Computed values

crystal; system; theory; remark; lower limit of log_10[R_uptake(Cu(111))/R_uptake(HfO2)] at 150 °C; lower limit of log_10[R_uptake(Cu(111))/R_uptake(HfO2)] at 250 °C; lower limit of log_10[R_uptake(Cu(111))/R_uptake(HfO2)] at 350 °C; upper bound of log_10(r_Cu(111)/r_HfO2), r = uptake rate, at 150 °C; upper bound of log_10(r_Cu(111)/r_HfO2), r = uptake rate, at 250 °C; upper bound of log_10(r_Cu(111)/r_HfO2), r = uptake rate, at 350 °C
clean Cu(111) surface versus an a-HfO2 surface with 6.7 OH groups per nm²; initial uptake of HfCl4 with no inhibitor, partial pressure of the precursor: 10 Pa; transition-state theory on rev-vdW-DF2//r²SCAN+rVV10 (no better than guessing on published processes); "this method missed its lab check on sticking probabilities; first steps on ideal surfaces, not a film's selectivity; one patch of a glass that a learned potential made; the limits are for a further step that takes 1 s or no time; this approach missed its lab check on selectivity; uptake on HfO2 may be too high"; -8.8; -10.2; -11.1; 0.0; 0.0; -0.1